Simulation summary

hybrid DFT (HSE06) run on rhombohedral ordered Mg0.4Cd0.6Se (space group R-3m) finished: lowest optical phonon frequency at Γ (imaginary shown as negative) = 38.81 cm^-1
DFT (r2SCAN) run on tetragonal TiRuCu (space group I4mm) finished: DOS within ~0.2 eV of E_F = 0.838 states/eV per atom, avg. Fermi velocity v_F = 2.560 10⁵ m/s, direction-averaged ω_p = 3.906 eV, intraband plasma frequency ω_p (E ∥ ab) = 3.250 eV, c-axis Drude plasma frequency = 4.965 eV, ⟨ρλ⟩ (orientational average) = 10.57 10⁻¹⁶ Ω m²
MACE-MPA-0 (machine-learned potential) run on rhombohedral BeCdZn2Te4 (space group R3m) (remark: without LO-TO splitting) finished: highest-frequency Γ mode without LO–TO splitting = 469 cm^-1
WC run on tetragonal Cd2GeTe4 (space group I-4) finished: calculated E_g = 0.50 eV
hybrid DFT (HSE06) run on monoclinic ordered Cd0.75Zn0.25Se0.75Te0.25 (space group Cm), under uniaxial strain of +1.5% in the [100] direction finished: cell length a = 16.31 angstrom, cell length b = 4.313 angstrom, cell length c = 7.533 angstrom, calculated density = 5.472 g/cm3, average nearest-neighbor distance ⟨d_NN⟩ = 2.602 angstrom, smallest first-neighbour distance of tellurium = 2.649 angstrom
HSE12s+SOC run on cubic SrYAl4 (space group F-43m), -0.5% biaxial strain parallel to (110) finished: calculated E_g = 0.00 eV
DFT-PBEsol run on orthorhombic HfZrCN (space group Pmn2_1) finished: lowest optical phonon frequency at Γ (imaginary shown as negative) = 45.19 cm^-1, electron-phonon coupling parameter = 0.428, conduction-electron mean free path at 300 K = 7.498 nm
MACE-MPA-0 (machine-learned potential) run on tetragonal Li2AgBiS4 (space group I-42m) finished: mean atomic volume = 23.3 Å3/atom
DFT (LDA) run on RbBa2TaO5 (space group Immm) finished: calculated E_g = 3.18 eV
hybrid DFT (HSE06) run on YScF6 (space group Fm-3m) finished: calculated E_g = 9.38 eV
vdW-DF-cx run on orthorhombic ordered Mg0.25Zn0.75O (space group Cmmm), uniaxially strained by -2.4% along [100], zero transverse strain finished: ΔE vs. the undeformed cell = 4.853 meV atom⁻¹, tension-positive uniaxial stress = -7.279 GPa
r2SCAN+SOC run on In4GaPAs4 (space group Imm2) (remark: doubtful: the gap is so narrow that the bands may be inverted) finished: hole effective mass (harmonic mean over directions) = 0.047 m0